Simulation summary

Within PBEsol+DMFT, hexagonal magnesium cobalt phosphide MgCo6P4 (P-6m2, hexagonal) is found to have a long-time d-shell moment in the paramagnet (maximum over sites) of 0.171 μB and a maximum short-time (τ = 0) d-shell moment of 1.368 μB. chi-WCo3 was studied in PBEsol+DMFT, where its long-time d-shell moment in the paramagnet (maximum over sites) equals 0.228 μB and its maximum short-time (τ = 0) d-shell moment equals 1.463 μB. orthorhombic lanthanum iron germanide La2FeGe4 (Amm2, orthorhombic) was studied in PBEsol+DMFT, where its long-time d-shell moment in the paramagnet (maximum over sites) equals 0.978 μB and its maximum short-time (τ = 0) d-shell moment equals 1.909 μB. Li substituting for Cu in Ti5CuSb2 (C2/c) (1 in 4) was studied in PBEsol+DMFT, where its long-time d-shell moment in the paramagnet (maximum over sites) equals 0.305 μB and its maximum short-time (τ = 0) d-shell moment equals 1.709 μB. Within PBEsol+DMFT, tetragonal intermetallic YV2Pd9 (P4/mmm, tetragonal) is found to have a long-time d-shell moment in the paramagnet (maximum over sites) of 1.487 μB and a maximum short-time (τ = 0) d-shell moment of 2.327 μB. Within PBEsol+DMFT, orthorhombic intermetallic Fe2CoPt3 (Cmmm, orthorhombic) is found to have a long-time d-shell moment in the paramagnet (maximum over sites) of 2.749 μB and a maximum short-time (τ = 0) d-shell moment of 2.927 μB. triclinic lithium silver manganese chloride Li2AgMnCl6 (P1, triclinic) was studied in PBEsol+DMFT, where its long-time d-shell moment in the paramagnet (maximum over sites) equals 4.181 μB and its maximum short-time (τ = 0) d-shell moment equals 4.265 μB. Au substituting for V in D022 VAl3 (I4/mmm) (20% Au) was studied in PBEsol+DMFT, where its long-time d-shell moment in the paramagnet (maximum over sites) equals 0.280 μB and its maximum short-time (τ = 0) d-shell moment equals 1.931 μB. Within PBEsol+DMFT, tetragonal intermetallic Ti3Co5Al2 (P4/mmm, tetragonal) is found to have a long-time d-shell moment in the paramagnet (maximum over sites) of 0.569 μB, a maximum short-time (τ = 0) d-shell moment of 1.605 μB and a ratio of the quasiparticle effective mass to the band mass of 1.657. A neutral I-site vacancy (V_I) in hexagonal terbium cobalt iodide Tb2Co2I (P6_3/mmc, hexagonal) (30-atom cell) was studied in PBEsol+DMFT, where its long-time d-shell moment in the paramagnet (maximum over sites) equals 0.272 μB and its maximum short-time (τ = 0) d-shell moment equals 1.457 μB. Within PBEsol+DMFT, cubic V (Pm-3n, cubic) is found to have a long-time d-shell moment in the paramagnet (maximum over sites) of 0.315 μB, a maximum short-time (τ = 0) d-shell moment of 1.947 μB and a ratio of the quasiparticle effective mass to the band mass of 1.329. Within PBEsol+DMFT, a Sr-for-La substitution (Sr_La) in tetragonal lanthanum cobalt silicide LaCoSi3 (I4mm, tetragonal) (1 in 5) is found to have a long-time d-shell moment in the paramagnet (maximum over sites) of 0.044 μB and a maximum short-time (τ = 0) d-shell moment of 1.327 μB.